DFT results

We ran ωB97X-D3(BJ) on the gas-phase abstraction WO2Cl2 + SiH3 → WO2Cl + SiH3Cl and found that its q_Hirshfeld(W) in product 1 is 0.77 e, its interatomic distance R(Si-Cl) of the newly created bond in the second product is 2.05 Å, its Si-Cl Mayer BO (bond formed, product 2) is 1.13 and its Hirshfeld charge of the silicon atom in the second product is 0.34 e.